First-principles data

compound & case & method & remark & initial-state Ga 1s binding-energy shift (relative to its element's mean in the defect-free film) [eV] & initial-state Ga 1s binding-energy shift (relative to the same atom without the defect) [eV] \\
\hline
a-InGaZnO$_{4}$ & Ga atom (bonded to 4 O; 3.01 Å from the defect) at an O vacancy (charge +2; the missing O was bonded to 2 In and 1 Ga; nearest metals In at 2.3 Å, In at 2.5 Å, Ga at 3.0 Å, In at 3.2 Å and Ga at 3.4 Å) & r²SCAN & not checked against measurements; a learned potential made the glass; without the cell's charged background, about 0.2 eV higher per unit of positive charge; with the core hole its sign may differ & 0.32 & 0.48 \\